Computed values

non-crystalline SiOₓ of composition x = 1.75 (Si$_{40}$O$_{70}$ cell), reaction Si-O + HBr → Si-Br + H-O of one molecule with one Si-O bond, scission of a representative 1.63 Å bond, with 4 O around the attacked silicon and 2 Si subtending 137° at the leaving oxygen / transition-state theory on r2SCAN+rVV10 (remark: not checked against measurements; the glass is a bond-switching model; rough, as the saddle's unstable mode wasn't resolved; no tunnelling or back reaction) / log10 of the prefactor in s⁻¹ (including the zero-point term, 900 °C) 11.5